DFT results

DFT-PBEsol predicts that the (100) surface of YTaO4 (P21) (15.3 Å film) has an electron affinity of 3.91 eV.
DFT-PBE predicts that tetragonal InNi6As (P4/mmm) has a density of states within about 0.4 eV of the Fermi level of 0.766 states/eV per atom.
DFT-PBEsol gives TiNbCN (R3m) a density of states within about 0.2 eV of the Fermi level of 0.340 states/eV per atom.
DFT-PBEsol gives a (001) film of MnSe (about 10 Å thick, with Fe for the outermost Mn) a density of states within about 0.2 eV of the Fermi level of 1.149 states/eV per atom, a spin polarisation near the Fermi level of -50.28 % and a largest spin moment on one atom of 3.518 μB.
HSE06@PBE predicts that the (010) surface plane of monoclinic ordered Hf0.5Zr0.5O2 (P2_1/m) (7.2 Å slab) has a computed band gap of 5.51 eV.
DFT-PBEsol gives a Sc_Zr center in tetragonal Mo2Zr (I4_1/amd) (-0.8% equibiaxial strain parallel to (001), Sc doping level 12.5%) a lattice constant a of 5.282 Å.
DFT-r2SCAN predicts that a Te_As center (site 2 of 7) in monoclinic Ga2In6PAs7 (Pm) (substitution level 1/14) has a lattice constant a of 5.994 Å, a lattice constant b of 4.242 Å, a lattice constant c of 17.19 Å, a mean distance from the doped site to its 4 nearest neighbours of 2.888 Å and a change in volume per atom of 2.570 %.
DFT-PBE gives a Vac_C^0 center in cubic Si4Ge3C (P-43m) (32 atoms per supercell) a mean outward shift of the defect site's first shell of neighbours of -0.246 Å and a largest shift of a host atom of 1.766 Å.
MACE-MPA-0 (machine-learned potential) predicts that YAlScGaN4 (Cm) has a formation energy of -1.12 eV/atom.
DFT-PBE gives the (0001) surface of SrCd2P2 (P-3m1) (7.3 Å film) a surface energy of 0.42 J/m2.
DFT-r2SCAN predicts that CsRbO2 (Imm2) has a mean electron effective mass of 0.62 m_e.
DFT-PBEsol gives a Vac_Al^0 center in rhombohedral InAlGa2O6 (R3) (40 atoms per supercell, pure elements as reference) a formation energy of 12.67 eV.
Measurements on undoped SiO2 (amorphous) find a band gap of 8.9 eV (approximate). HSEsol predicts that a neutral O vacancy (site 2 of 2) in SiO2 (P6322) (36-atom cell) has a computed widest gap near the Fermi level of 6.747 eV and a computed gap between filled and empty levels of 6.747 eV.
In the lab, bulk InAgSe2 (chalcopyrite, I-42d) shows a band gap of 1.2 eV (298 K). DFT-r2SCAN gives the (100) surface plane of tetragonal InAgSe2 (P4/nmm) (7.9 Å slab) a computed band gap of 0.18 eV.
DFT-PBE gives the (010) surface plane of monoclinic Ge2SiN4 (P2_1/m) (7.6 Å slab) an ionization energy of 5.86 eV.
DFT-HSE06 predicts that a free-standing 2D crystal of epsilon-GaTe (P-6m2) (N = 2 layers) (remark: doubtful) has an electron affinity of 3.68 eV.
DFT (LDA) gives the (100) surface of MgCdF4 (Cmmm) (7.0 Å film) (remark: doubtful: it includes the strain energy of another functional's geometry) a surface energy of 0.83 J/m2.
PET-OMat-S (machine-learned potential) predicts that monoclinic NiCoGeSi (P2_1/m) (remark: without LO-TO splitting) has a highest zone-center phonon frequency of 396 cm-1.
HSE06@PBE predicts that the (10-10) surface plane of trigonal GaAl5N6 (P31m) (9.4 Å slab) has a computed band gap of 4.11 eV.
WC predicts that a free-standing 2D crystal of Ga4In2Se3Te2S has a computed band gap of 1.77 eV.
Experimentally, bulk SnO2 (rutile, P42/mnm) has a band gap of 3.5 eV. SCAN gives the (110) surface plane of rutile SnO2 (13.5 Å slab) a computed band gap of 1.15 eV.
DFT (LDA) predicts that a sheet of GeSb2SeTe3 (remark: doubtful) has an electron affinity of 4.31 eV.
PBEsol+D3(BJ) gives monoclinic GaAl3In2N6 (Cm) a computed band gap of 1.59 eV.
WC gives rhombohedral TiCrN2 (R-3m) a density of states within about 0.4 eV of the Fermi level of 0.357 states/eV per atom, a spin polarisation near the Fermi level of -22.40 % and a largest spin moment on one atom of 2.349 μB.
PET-OMat-S+D3(BJ) (machine-learned potential) gives the (010) surface plane of orthorhombic ordered Mg0.5Zn0.5O (Pmc2_1) (5.6 Å slab) a surface energy of 1.47 J/m2.
PBE+D3 predicts that the (10-10) surface of Ga3PAs2 (P63mc) (3.4 Å film) has an ionization energy of 5.19 eV.
DFT-PBEsol gives monoclinic Zr2HfN3 (C2/m) a density of states within about 0.4 eV of the Fermi level of 0.315 states/eV per atom.
DFT-PBE predicts that rhombohedral AlMg (R-3m) has a volume of 19.5 Å³/atom.
DFT-PBEsol gives the (11-20) surface plane of trigonal InCuAg2 (P3m1) (8.9 Å slab) a mean distance to the nearest neighbour of 2.609 Å, a distance between the film's outermost nuclei of 8.280 Å and a shortest distance between two atoms of 2.406 Å.
MACE-MPA-0 (machine-learned potential) predicts that rhombohedral SnHfCdZnO6 (R3) has a formation energy of -2.17 eV/atom.
DFT-PBEsol gives the (100) surface of Ni2GeSi (P21) (4.6 Å film) a work function of 4.65 eV.
DFT-PBE predicts that the (10-10) surface of Ta2NbC3 (P-3m1) (5.4 Å film) (remark: doubtful: it includes the strain energy of another functional's geometry) has a surface energy of 3.41 J/m2.